First-principles data

* anatase TiO2, (001) film at -0.5% biaxial strain, space group I41/amd: GGA-PBEsol (remark: not checked against measurements) energy cost of straining the stress-free cell 1.5 meV per formula unit, mean of the two in-plane principal stresses (tension taken as positive) -1.4 GPa